First-principles data

We ran PET-OMAD-S (machine-learned potential) on substitutional aluminum on the vanadium site in tetragonal zircon BiVO₄ [I4₁/amd, No. 141] (substitution level 1/6) and found that its energy of substitution is 3.3 eV. We ran PET-OMat-S+D3(BJ) (machine-learned potential) on substitutional cadmium on the indium site (6-fold site) in inverse spinel MgIn₂O₄ [Imma, No. 74] (substitution level 1/8) and found that its energy of substitution is 2.9 eV. We ran rev-vdW-DF2 on substitutional tungsten on the scandium site (5-fold site) in Sc₈Ru₂Al [Cm, No. 8] (substitution level 1/24) (remark: doubtful: it includes the strain energy of another functional's geometry) and found that its energy of substitution is 1.8 eV. We ran PET-OMat-S (machine-learned potential) on substitutional lithium on the nickel site in MoNiAl₁₀ [R3̄, No. 148] (substitution level 1/4) and found that its energy of substitution is 0.5 eV. We ran r2SCAN+D3(BJ)-ATM on substitutional silicon on the arsenic site (next to 1 Ca, 3 Y and 2 Zr) in CaY₂ZrAs₄ [P2/m, No. 10] (substitution level 1/16) (remark: doubtful: it includes the strain energy of another functional's geometry) and found that its energy of substitution is 2.3 eV. We ran optB88-vdW on As substituting for Te in PtTe [R-3m] (1 in 14) (remark: doubtful: it includes the strain energy of another functional's geometry) and found that its energy of substitution is 0.3 eV. We ran SevenNet-0 (machine-learned potential) on substitutional iridium on the rhodium site in SrRhZnIn [R3m, No. 160] (substitution level 1/8) and found that its energy of substitution is 0.3 eV. When In substituting for Sn (next to 2 Ge and 2 Si) in Sn2GeSi9 [P1] (1 in 4) is calculated with SG4 (remark: doubtful: it includes the strain energy of another functional's geometry), the energy of substitution is 0.5 eV. When substitutional calcium on the magnesium site in MgCeNi₄ [F4̄3m, No. 216] (substitution level 1/8) is calculated with DFT-r2SCAN (remark: doubtful: it includes the strain energy of another functional's geometry), the energy of substitution is 0.7 eV. When Pb substituting for In (next to 6 Au and 4 Cu) in Au3CuIn2 [P4mm] (1 in 8) is calculated with MS-B86bl (remark: doubtful: it includes the strain energy of another functional's geometry), the energy of substitution is 0.8 eV. We ran r2SCAN+D3(BJ) on Nb substituting for Ti in 1T-TiS2 [P-3m1] (1 in 9) and found that its energy of substitution is 1.0 eV. We ran optB88-vdW on substitutional arsenic on the silicon site (next to 4 Hf, 2 Si and 3 Zr) in ordered Hf₀.₅Zr₀.₅Si [Amm2, No. 38] (substitution level 1/12) (remark: doubtful: it includes the strain energy of another functional's geometry) and found that its energy of substitution is 0.5 eV. We ran DFT-HSE06 on substitutional hafnium on the titanium site (next to 1 Ti, 12 V and 3 Zr) in ordered Zr₀.₂₅Ti₀.₇₅V₂ [P3m1, No. 156] (substitution level 1/9) and found that its energy of substitution is -0.1 eV. We ran SevenNet-l3i5 (machine-learned potential) on substitutional lanthanum on the calcium site in Ca₂Ni₄InSb₃ [C222, No. 21] (substitution level 1/6) and found that its energy of substitution is -1.0 eV. When substitutional lithium on the copper site (4-fold site) in Y₂Cu₃GaGe₄ [C222, No. 21] (substitution level 1/9) is calculated with DFT-PBEsol, the energy of substitution is -0.5 eV. When substitutional arsenic on the carbon site (site 6 of 6) in GeSi₃C₃Sn [P1, No. 1] (substitution level 1/12) is calculated with DFT-PBEsol, the energy of substitution is 0.5 eV. When Au substituting for Rh (next to 5 Pt and 7 Rh) in Rh7Pt5 [C2/m] (1 in 21) is calculated with WC (remark: doubtful: it includes the strain energy of another functional's geometry), the energy of substitution is 0.7 eV. When substitutional scandium on the barium site in tetragonal perovskite BaTiO₃ (substitution level 1/8) is calculated with DFT-PBEsol, the energy of substitution is 0.6 eV. When substitutional selenium on the phosphorus site in AlP [P4₂/mnm, No. 136] (substitution level 1/32) is calculated with DFT-PBEsol (remark: doubtful), the energy of substitution is 0.5 eV. When substitutional selenium on the sulfur site in anhydrite III (CaSO₄) [P6₄22, No. 181] (substitution level 1/6) is calculated with DFT-HSE06, the energy of substitution is 3.6 eV. We ran DFT-PBEsol on substitutional strontium on the calcium site in Ca₂PdZn₄Si₃ [P4̄m2, No. 115] (substitution level 1/8) and found that its energy of substitution is 0.1 eV. We ran DFT (LDA) on substitutional tin on the aluminum site in CdAlAsSe [R3m, No. 160] (substitution level 1/7) (remark: doubtful: it includes the strain energy of another functional's geometry) and found that its energy of substitution is 1.7 eV. We ran DFT-HSE06 on Se substituting for S in V2CS [R-3m] (1 in 7) (remark: doubtful: it includes the strain energy of another functional's geometry) and found that its energy of substitution is 0.6 eV. When substitutional tellurium on the bismuth site in IrAgBi₂O₈ [P2/m, No. 10] (substitution level 1/4) is calculated with OFR2 (remark: doubtful: it includes the strain energy of another functional's geometry), the energy of substitution is 0.0 eV. When substitutional cadmium on the magnesium site in MgScCu₂ [Fm3̄m, No. 225] (substitution level 1/8) is calculated with DFT-r2SCAN, the energy of substitution is 0.0 eV. We ran DFT-PBEsol on substitutional cobalt on the platinum site (8-fold site) in Pt₂AuZn₇ [P3m1, No. 156] (substitution level 1/6) (remark: doubtful) and found that its energy of substitution is 2.0 eV. We ran DFT-PBEsol on substitutional zinc on the indium site (next to 2 As and 2 Sb) in In₃GaAs₃Sb [Pm, No. 6] (substitution level 1/12) and found that its energy of substitution is 0.2 eV. We ran DFT-PBEsol on substitutional tantalum on the titanium site in TiMnCu₄Ga₂ [P4/mmm, No. 123] (substitution level 1/4) and found that its energy of substitution is 1.1 eV. When substitutional lead on the platinum site (next to 3 Al and 5 Ru) in Ru₃Pt₄NiAl₄ [Cm, No. 8] (substitution level 1/12) is calculated with optB88-vdW (remark: doubtful: it includes the strain energy of another functional's geometry), the energy of substitution is 1.8 eV. We ran DFT-HSE06 on substitutional silver on the iridium site in ScIr₂In [P4/mmm, No. 123] (substitution level 1/16) and found that its energy of substitution is 1.6 eV. When P substituting for O (3-fold site) in Zr3GeO8 [Fmm2] (1 in 16) is calculated with DFT (LDA) (remark: doubtful: it includes the strain energy of another functional's geometry), the energy of substitution is 9.0 eV. When substitutional iodine on the tellurium site (site 5 of 5) in Be₃Zn₃SeTe₅ [P3m1, No. 156] (substitution level 1/15) is calculated with PET-OMat-S+D3(BJ) (machine-learned potential), the energy of substitution is 0.5 eV.